First-principles data

Formula; Case; Theory; Remark; Result
a-In–Ga–Zn–O with cation ratio In:Ga:Zn = 5:1:6; O atom (bonded to 4 In at 2.10 to 2.35 Å), melt-quench model no. 4, without defects; r2SCAN with semicore states; "such values missed their lab check; a learned potential made the glass"; oxygen-17 quadrupolar coupling C_Q 3.28 MHz
a-In–Ga–Zn–O with cation ratio In:Ga:Zn = 1:3:6; "O atom (of a hydroxyl; neighbours Ga at 2.01 Å (which has 4 O), Zn at 2.07 Å (4 O), In at 2.27 Å (5 O); H at 1.013 Å; 1.01 Å from the defect) at interstitial H (charge +1; as a hydroxyl; nearest metals Ga at 2.4 Å, In at 2.6 Å, In at 2.6 Å, Zn at 2.7 Å and Zn at 2.9 Å)"; HSE06 on r2SCAN geometries; "such values missed their lab check; a learned potential made the glass; the sign means little, as η is near 1"; "oxygen-17 quadrupolar coupling C_Q 3.86 MHz; quadrupole asymmetry parameter η 0.94"
melt-quenched amorphous InGaZnO4 (quench rate 3 K/ps); "O atom (bonded to 2 Ga and 1 Zn; 2.84 Å from the defect) at an O vacancy holding one H (charge +1; as H on metal; the missing O was bonded to 1 In, 1 Ga and 2 Zn; nearest metals Ga at 1.9 Å, Zn at 2.1 Å, Zn at 2.5 Å, In at 2.6 Å and Ga at 3.5 Å)"; HSE06 on r2SCAN geometries; "such values missed their lab check; a learned potential made the glass"; oxygen-17 quadrupolar coupling C_Q 4.31 MHz
a-In–Ga–Zn–O with cation ratio In:Ga:Zn = 1:1:2; "O atom (bonded to 1 In and 3 Zn; 3.29 Å from the defect) at an O vacancy holding one H (charge -1; as H on metal; the missing O was bonded to 1 Ga and 2 Zn; nearest metals Ga at 1.8 Å, Zn at 2.0 Å, Zn at 2.6 Å, Zn at 3.2 Å and Zn at 3.7 Å)"; LAK on r2SCAN geometries; "such values missed their lab check; a learned potential made the glass; it may ionize in a larger cell; metals trap two of the electrons, and in HSE06 such forms are almost never as stable as charge +1; includes a lasting rearrangement of the glass"; oxygen-17 quadrupolar coupling C_Q 1.89 MHz
a-In–Ga–Zn–O with cation ratio In:Ga:Zn = 1:1:4; "O atom (bonded to 1 In, 1 Ga and 1 Zn; to 2 In, 1 Ga and 1 Zn without the defect; 3.04 Å from the defect) at an O vacancy holding two H (charge 0; as two H on metals; the missing O was bonded to 1 Ga and 2 Zn; nearest metals Zn at 1.8 Å, Zn at 1.9 Å, Ga at 2.4 Å, Zn at 3.3 Å and Ga at 3.3 Å)"; LAK on r2SCAN geometries; "such values missed their lab check; a learned potential made the glass"; oxygen-17 quadrupolar coupling C_Q 4.03 MHz
amorphous In-Ga-O with In:Ga = 3:1; "O atom (bonded to 2 In and 1 Ga; 3.18 Å from the defect) at an O vacancy (charge 0; the missing O was bonded to 3 In and 1 Ga; nearest metals Ga at 1.5 Å, In at 1.8 Å, In at 2.4 Å, In at 3.3 Å and Ga at 3.3 Å)"; HSE06 on r2SCAN geometries; "such values missed their lab check; a learned potential made the glass"; oxygen-17 quadrupolar coupling C_Q 3.03 MHz
a-In–Ga–Zn–O with cation ratio In:Ga:Zn = 1:2:1; O atom (bonded to 2 Ga and 1 Zn at 1.84 to 1.95 Å), melt-quench model no. 1, without defects; r2SCAN with semicore states; "such values missed their lab check; a learned potential made the glass"; oxygen-17 quadrupolar coupling C_Q 4.99 MHz
a-In–Ga–Zn–O with cation ratio In:Ga:Zn = 2:1:2; "O atom (bonded to 2 In and 1 Ga; 2.59 Å from the defect) at interstitial H (charge -1; as a hydroxyl; nearest metals Zn at 2.6 Å, In at 2.7 Å, In at 2.7 Å, In at 2.8 Å and Zn at 3.0 Å)"; r²SCAN; "such values missed their lab check; a learned potential made the glass; metals trap two of the electrons, and in HSE06 such forms are almost never as stable as charge +1; includes a lasting rearrangement of the glass"; "oxygen-17 quadrupolar coupling C_Q 5.20 MHz; quadrupole asymmetry parameter η 0.51"
amorphous Ga-Zn oxide (Ga:Zn = 5:1); "O atom (neighbours Ga at 1.88 Å (which has 4 O), Ga at 1.91 Å (6 O), Zn at 1.94 Å (4 O); 2.53 Å from the defect) at interstitial H (charge -1; as H on metal; nearest metals Ga at 1.5 Å, Ga at 2.0 Å, Ga at 3.2 Å, Zn at 3.3 Å and Ga at 3.6 Å)"; HSE06 on r2SCAN geometries; "such values missed their lab check; a learned potential made the glass; usually not the lowest form at this charge; includes a lasting rearrangement of the glass"; "oxygen-17 quadrupolar coupling C_Q 6.01 MHz; quadrupole asymmetry parameter η 0.32"
amorphous Ga-Zn-O with Ga:Zn = 1:1; "O atom (bonded to 2 Ga and 2 Zn; to 2 Ga and 1 Zn without the defect; 3.89 Å from the defect) at interstitial H (charge -1; as H on metal; nearest metals Ga at 1.6 Å, Ga at 2.2 Å, Ga at 3.0 Å, Zn at 3.1 Å and Zn at 3.3 Å)"; r²SCAN; "such values missed their lab check; a learned potential made the glass; usually not the lowest form at this charge; the sign means little, as η is near 1"; "oxygen-17 quadrupolar coupling C_Q -1.55 MHz; quadrupole asymmetry parameter η 0.90"
amorphous Ga-Zn-O with Ga:Zn = 1:2; O atom (bonded to 2 Ga and 2 Zn at 1.86 to 2.15 Å), melt-quench model no. 2, without defects; LAK on r2SCAN geometries; "such values missed their lab check; a learned potential made the glass"; oxygen-17 quadrupolar coupling C_Q 3.33 MHz
a-In–Ga–Zn–O with cation ratio In:Ga:Zn = 4:2:3; "O atom (bonded to 1 In, 1 Ga and 2 Zn; 3.54 Å from the defect) at interstitial H (charge -1; as a hydroxyl; nearest metals Zn at 2.4 Å, Zn at 2.6 Å, Ga at 2.7 Å, In at 2.8 Å and In at 2.8 Å)"; r²SCAN; "such values missed their lab check; a learned potential made the glass; metals trap two of the electrons, and in HSE06 such forms are almost never as stable as charge +1"; "oxygen-17 quadrupolar coupling C_Q -2.71 MHz; quadrupole asymmetry parameter η 0.60"
a-In–Ga–Zn–O with cation ratio In:Ga:Zn = 1:3:2; "O atom (bonded to 1 In and 2 Ga; 3.97 Å from the defect) at an O vacancy holding two H (charge +2; as one H on metal and a hydroxyl; the missing O was bonded to 1 Ga and 3 Zn; nearest metals Ga at 1.7 Å, Zn at 2.1 Å, Zn at 2.2 Å, Zn at 2.7 Å and Ga at 3.0 Å)"; LAK on r2SCAN geometries; "such values missed their lab check; a learned potential made the glass; includes a lasting rearrangement of the glass"; oxygen-17 quadrupolar coupling C_Q 5.34 MHz
a-In–Ga–Zn–O with cation ratio In:Ga:Zn = 10:1:1; "O atom (neighbours In at 2.11 Å (which has 6 O), In at 2.13 Å (4 O), In at 2.18 Å (6 O), In at 2.26 Å (5 O); 2.7 Å from the defect) at an O vacancy holding two H (charge 0; as two H on metals; the missing O was bonded to 4 In; nearest metals In at 2.1 Å, In at 2.2 Å, In at 2.3 Å, In at 2.3 Å and In at 3.4 Å)"; LAK on r2SCAN geometries; "such values missed their lab check; a learned potential made the glass"; "oxygen-17 quadrupolar coupling C_Q -1.74 MHz; quadrupole asymmetry parameter η 0.17"
amorphous In-Ga-Zn oxide (In:Ga:Zn = 2:1:1); O atom (bonded to 3 In and 1 Ga at 1.97 to 2.29 Å), defect-free, quenched sample 6; r²SCAN; "such values missed their lab check; a learned potential made the glass"; "oxygen-17 quadrupolar coupling C_Q -1.46 MHz; quadrupole asymmetry parameter η 0.86"
amorphous In-Zn-O with In:Zn = 1:3; "O atom (bonded to 1 In and 4 Zn; 3.68 Å from the defect) at interstitial H (charge +1; as a hydroxyl; nearest metals Zn at 2.2 Å, Zn at 2.3 Å, In at 2.7 Å, In at 2.8 Å and Zn at 2.9 Å)"; LAK on r2SCAN geometries; "such values missed their lab check; a learned potential made the glass"; oxygen-17 quadrupolar coupling C_Q -1.87 MHz
amorphous In-Zn oxide (In:Zn = 2:1); "O atom (bonded to 2 In and 2 Zn; 3.98 Å from the defect) at an O vacancy holding two H (charge +2; as one H on metal and a hydroxyl; the missing O was bonded to 2 In and 2 Zn; nearest metals In at 2.0 Å, Zn at 2.1 Å, In at 2.7 Å, Zn at 3.3 Å and Zn at 3.4 Å)"; HSE06 on r2SCAN geometries; "such values missed their lab check; a learned potential made the glass"; oxygen-17 quadrupolar coupling C_Q 1.97 MHz
amorphous In-Ga-O with In:Ga = 1:1; "O atom (bonded to 3 In and 1 Ga; 3.03 Å from the defect) at interstitial H (charge -1; as a hydroxyl; nearest metals Ga at 2.4 Å, Ga at 2.4 Å, Ga at 2.6 Å, In at 2.9 Å and In at 3.1 Å)"; HSE06 on r2SCAN geometries; "such values missed their lab check; a learned potential made the glass; it may ionize in a larger cell; metals trap two of the electrons, and in HSE06 such forms are almost never as stable as charge +1; includes a lasting rearrangement of the glass"; oxygen-17 quadrupolar coupling C_Q -2.27 MHz
a-In–Ga–Zn–O with cation ratio In:Ga:Zn = 5:1:3; "O atom (bonded to 2 In and 2 Zn; 3.43 Å from the defect) at interstitial H (charge -1; as a hydroxyl; nearest metals Zn at 2.7 Å, In at 2.8 Å, In at 2.8 Å, In at 2.8 Å and Zn at 2.9 Å)"; HSE06 on r2SCAN geometries; "such values missed their lab check; a learned potential made the glass; it may ionize in a larger cell; metals trap two of the electrons, and in HSE06 such forms are almost never as stable as charge +1; includes a lasting rearrangement of the glass; the sign means little, as η is near 1"; oxygen-17 quadrupolar coupling C_Q -2.09 MHz
amorphous Ga-Zn-O with Ga:Zn = 2:1; "O atom (bonded to 3 Ga; 3.08 Å from the defect) at an O vacancy holding one H (charge +1; as H on metal; the missing O was bonded to 3 Ga; nearest metals Ga at 1.8 Å, Ga at 2.0 Å, Ga at 2.3 Å, Ga at 3.3 Å and Zn at 3.4 Å)"; HSE06 on r2SCAN geometries; "such values missed their lab check; a learned potential made the glass; the sign means little, as η is near 1"; oxygen-17 quadrupolar coupling C_Q 4.98 MHz
a-In–Ga–Zn–O with cation ratio In:Ga:Zn = 3:1:2; "O atom (bonded to 3 In and 1 Zn; 2.86 Å from the defect) at interstitial H (charge -1; as H on metal; nearest metals In at 1.8 Å, Ga at 2.2 Å, Zn at 2.3 Å, In at 3.1 Å and In at 3.3 Å)"; LAK on r2SCAN geometries; "such values missed their lab check; a learned potential made the glass; usually not the lowest form at this charge"; oxygen-17 quadrupolar coupling C_Q 2.16 MHz
amorphous In-Ga-Zn oxide (In:Ga:Zn = 2:3:1); "O atom (bonded to 2 In, 1 Ga and 1 Zn; 3.69 Å from the defect) at an O vacancy holding one H (charge +1; as H on metal; the missing O was bonded to 2 In and 1 Ga; nearest metals Ga at 1.7 Å, In at 2.1 Å, In at 3.3 Å, In at 3.5 Å and Ga at 3.6 Å)"; r²SCAN; "such values missed their lab check; a learned potential made the glass"; "oxygen-17 quadrupolar coupling C_Q -2.66 MHz; quadrupole asymmetry parameter η 0.80"
amorphous In-Zn-O with In:Zn = 1:1; "O atom (bonded to 2 In and 2 Zn; 2.82 Å from the defect) at an O vacancy holding one H (charge -1; as H on metal; the missing O was bonded to 1 In and 3 Zn; nearest metals Zn at 1.8 Å, Zn at 2.1 Å, In at 2.2 Å, Zn at 2.4 Å and Zn at 3.3 Å)"; HSE06 on r2SCAN geometries; "such values missed their lab check; a learned potential made the glass; it may ionize in a larger cell; metals trap two of the electrons, and in HSE06 such forms are almost never as stable as charge +1"; oxygen-17 quadrupolar coupling C_Q -2.76 MHz
amorphous In-Ga-O with In:Ga = 2:1; O atom (bonded to 1 In and 2 Ga at 1.89 to 2.15 Å), melt-quench model no. 2, without defects; LAK on r2SCAN geometries; "such values missed their lab check; a learned potential made the glass"; oxygen-17 quadrupolar coupling C_Q 4.01 MHz